Computed values

w-GaN:La with La at 4.17% of cation sites, zero stress, single Ga<sub>46</sub>La<sub>2</sub>N<sub>48</sub> SQS, lowest-energy unconstrained switching path found, 48 f.u. reversed by HSE06 on r2SCAN+rVV10 geometries (remark: not checked against measurements) → switching barrier 97.6 meV per formula unit
the gas-phase dissociative electron attachment e⁻ + MoCl3I → MoCl2I + Cl⁻ by ωB97M-V//ωB97X-D3(BJ) (remark: not checked against measurements) → thermochemical threshold energy at 0 K -0.24 eV
clean Si(001)-2×1, reaction SiH3CH3(g) → SiH2CH3* + H* (dissociative adsorption; SiH2CH3 goes to the Ge atom and H to the Si atom) at the two atoms of one dimer (bare Si and bare Ge), 2.36 nm² cell by transition-state theory on RPBE//r2SCAN+rVV10 (remark: r2SCAN+rVV10 missed its lab check on barriers) → log10 of the rate of crossing the barrier in s⁻¹ (from the gas at 1 Torr, per free site, 400 °C) -1.6, log10 of the rate of crossing the barrier in s⁻¹ (from the gas at 1 Torr, per free site, 600 °C) -0.8, log10 of the rate of crossing the barrier in s⁻¹ (from the gas at 1 Torr, per free site, 800 °C) -0.2, log10 of the rate of crossing the barrier in s⁻¹ (from the gas at 1 Torr, per free site, 1000 °C) 0.2
3-layer MoS<sub>2</sub> nanosheet with AbA CaC AbA interlayer registry, anion positions in capital letters, lowest atomic plane first by rev-vdW-DF2 with spin-orbit coupling (remark: not checked against measurements) → mean electrostatic potential at layer 2's atoms minus layer 1's (from the bottom) 70.1 mV, mean electrostatic potential at layer 3's atoms minus layer 2's (from the bottom) -70.1 mV
the reaction CH2CH2OH* → CH2CHOH* + H* on Ir(111) by harmonic transition-state theory on RPBE//rev-vdW-DF2 → log10 of the forward rate constant in s⁻¹ (200 °C) 9.4, log10 of the forward rate constant in s⁻¹ (300 °C) 10.2, log10 of the forward rate constant in s⁻¹ (400 °C) 10.7, log10 of the backward rate constant in s⁻¹ (300 °C, per site at unit coverages) 8.6
[Zr(NH<sub>3</sub>)(OH)<sub>2</sub>(H<sub>2</sub>O)<sub>5</sub>]2+ (solvent: water), triangular dodecahedral, 2S+1 = 1 by ωB97M-V/SMD//B3LYP-D4 with 12 explicit outer waters → total intrinsic atomic orbital charge on the outer waters 0.45 e
monoclinic HfO2 in P21/c, interstitial Ir, net spin 1 μB at charge +4 and 0 μB at charge +3 by r2SCAN (remark: an unsure charge correction; such values missed their lab check) → emission width at 0 K (electron capture at charge +4) 0.49 eV
gas-phase reaction Si(NMe2)3(dmae) → Si(NMe2)3 + dmae, dmae: 2-dimethylaminoethoxo by ωB97M-V//PBE0-D3(BJ) (remark: not checked against measurements) → bond dissociation enthalpy at 298 K 510.4 kJ/mol, Gibbs energy of reaction at 298 K and 1 bar 443 kJ/mol, Gibbs energy of reaction at 500 K and 1 bar 395 kJ/mol, Gibbs energy of reaction at 700 K and 1 bar 347 kJ/mol
Si(100)-(2×1), with one Cl on each dimer atom, recoil ejection of Cl from the surface, kick along the outward normal to the Cl atom, which has 1 Cl-Si bond to the surface and is outermost, 1.18 nm² cell at 0 K by r2SCAN molecular dynamics (remark: this method missed its lab check on differences between elements' cohesive energies; from the kinematics of one elastic head-on hit from behind, so not a sputtering threshold) → minimum He ion energy to give the threshold recoil 13.8 eV, minimum Ne ion energy to give the threshold recoil 5.43 eV, minimum Ar ion energy to give the threshold recoil 5.04 eV, minimum Kr ion energy to give the threshold recoil 6.01 eV, minimum Xe ion energy to give the threshold recoil 7.50 eV, minimum electron energy to give the threshold recoil 75.5 keV
the gas-phase dissociative electron attachment e⁻ + NbF2Cl → NbF2 + Cl⁻ by B2GP-PLYP-D3(BJ)//ωB97X-D3(BJ) (remark: not checked against measurements) → thermochemical threshold energy at 0 K 0.87 eV
glassy phosphosilicate network of composition Si<sub>32</sub>P<sub>4</sub>O<sub>74</sub> with 0.125 P atoms per Si, reaction P=O + NH3 → P(NH2)-OH of one molecule with one P=O bond, at one 1.45 Å bond picked for a low transition state and for a low product, with the attacked P bonded to 4 O, and the double bond's O to 1 P by PBE0-D3(BJ) on r2SCAN+rVV10 geometries (remark: the same calculation in r2SCAN+rVV10 missed its lab check on reaction energies; the glass is a bond-switching model) → reaction energy (from the free gas and the empty glass, negative if favourable) 0.04 eV
one gallium atom incorporated on the cobalt sublattice of CoSi at 0.1 Å below the Co/Si-terminated (100) face by RPBE on rescaled rev-vdW-DF2 geometries (remark: the same calculation in rev-vdW-DF2 missed its lab check on pure metals; the clean slab may be magnetic) → substitution energy (Ga taken from gaseous GaH3 minus 3/2 H2, Co returned to ferromagnetic solid Co) -0.76 eV
zinc-blende GaP in F-43m, F on P's site by HSE06 → distance from the F atom to its nearest neighbour, Ga (charge +2) 2.06 Å, displacement of the F atom from the lattice site (charge +2) 0.65 Å, distance from the F atom to its nearest neighbour, Ga (charge 0) 2.02 Å, displacement of the F atom from the lattice site (charge 0) 1.08 Å
ZrF<sub>4</sub> + Al(CH<sub>3</sub>)<sub>2</sub>Cl → ZrClF<sub>3</sub> + Al(CH<sub>3</sub>)<sub>2</sub>F (gas-phase ligand exchange) by collision-limit rate theory on PW6B95-D3(BJ)//ωB97X-D3(BJ) (remark: not checked against measurements; no saddle was found, and the real rate may be far lower; the pair may be trapped as a complex) → log10 of an upper bound on the rate constant in cm³ molecule⁻¹ s⁻¹ (100 °C, high-pressure limit) -9.6, log10 of an upper bound on the rate constant in cm³ molecule⁻¹ s⁻¹ (200 °C, high-pressure limit) -9.5, log10 of an upper bound on the rate constant in cm³ molecule⁻¹ s⁻¹ (300 °C, high-pressure limit) -9.5, log10 of an upper bound on the rate constant in cm³ molecule⁻¹ s⁻¹ (400 °C, high-pressure limit) -9.5
pristine α-MoO<sub>3</sub>(010), ligand transfer O* + SO2Cl2 → O-SO2Cl* + Cl*, which hands Cl to a top Mo atom (originally bonded to 6 O), simulation cell with a 1.29 nm² cross-section parallel to the surface by r2SCAN+rVV10 (remark: not checked against measurements; the slab may be too thin) → adsorption energy before reaction (negative if bound) -0.38 eV, reaction energy (from the separated reactants to the product) 0.37 eV
a single Ni adatom on Ru(0001), with a quarter layer of O in hcp hollows (2×2), unreacted with the surface by r2SCAN+rVV10 (remark: this method missed its lab check; the slab's magnetism may be an artefact) → binding energy against the free atom (positive if bound) 3.46 eV